Computed values

crystal	symmetry	case	method	remark	density of states N(E) averaged over approximately E_F ± 0.4 eV [states/eV per atom]
ordered NiP0.5As0.5	C2/m	neutral As vacancy (V_{As}), 32-atom host supercell	GGA-PBEsol	-	0.506
ordered Sn0.375Ge0.625	R3m	neutral Ge vacancy (V_{Ge}) (site 4 of 5), 32-atom host supercell	GGA-PBEsol	-	0.234
MoN2Zr	P-6	neutral Zr vacancy (V_{Zr}) (3-fold site), 36-atom host supercell	r²SCAN	-	0.217
Ni3IrSi4	Pm	neutral Ir-on-Ni antisite (site 3 of 3), 32-atom cell	r²SCAN	-	0.248
AgAl2NiRu	I4mm	-	GGA-PBE	-	0.520
CNNbTa	Pmm2	O-for-C substitution (O_{C}) (next to 2 Nb and 4 Ta), site fraction 1/8	r²SCAN	-	0.424
Si3Ti3V2	P6_3/mcm	-	GGA-PBE	doubtful: the average over energy may be far from the value at the Fermi level itself, and can even change the other way	0.704
C2CrTi	R-3m	neutral Ti vacancy (V_{Ti}), 28-atom host supercell	r²SCAN	-	0.469
ordered Hf0.5Ti0.5N	P-6m2	neutral Ti antisite on the Hf site (Ti_{Hf}), 36-atom host supercell	GGA-PBEsol	-	0.297
GeSiW	Cmmm	Ga-for-Si substitution (Ga_{Si}), site fraction 1/12	GGA-PBE	-	0.202
CNRuV	P3m1	Sb-for-vanadium substitution (Sb_{V}) (next to 6 N), site fraction 1/8	GGA-PBEsol	doubtful: the average over energy may be far from the value at the Fermi level itself, and can even change the other way	0.614
MoNbSe4	P-6m2	-	GFN1-xTB (tight binding)	doubtful: it relaxed to a cell whose proportions differ from the given one's by over 8%	0.551
Be2NbSi2Y	P-3m1	neutral interstitial B atom (B_{i}), +2% biaxial strain in the (0001) plane of the ordered structure, 24-atom supercell	GGA-PBEsol	-	0.272
ordered Si0.125Ge0.875	Cm	neutral Ge antisite on the Si site (Ge_{Si}), 32-atom host supercell	GGA-PBEsol	-	0.070
ordered Hf0.5Zr0.5	P-6m2	neutral Zr vacancy (V_{Zr}), 36-atom host supercell	GGA-PBE	-	1.026
MoAlB MAB phase	Cmcm	C substituting for B, 1 in 10	GGA-PBEsol	-	0.245
CuAl4	Immm	neutral Cu vacancy, 35-atom cell	r²SCAN	-	0.390
alpha-germanium	-	-	PW91	doubtful	0.041
MoNbS4	P-6m2	neutral Mo self-interstitial (Mo_{i}), 24-atom host supercell	PBE+D3(BJ)	-	0.364
C3GeSi3Sn	P3m1	Al-for-Si substitution (Al_{Si}) (next to 1 C), site fraction 1/12	GGA-PBE	-	0.135
NbW3Se8	Pmm2	-	rev-vdW-DF2	-	0.315
C2NbTi	P4/mmm	neutral C vacancy (V_{C}) (next to 4 Nb and 2 Ti), 32-atom host supercell	vdW-DF2	-	0.296
Hf3MoN4	Pmn2_1	-	GGA-PBEsol	-	0.383
GaLi2Rh	F-43m	-	GGA-PBEsol	-	0.331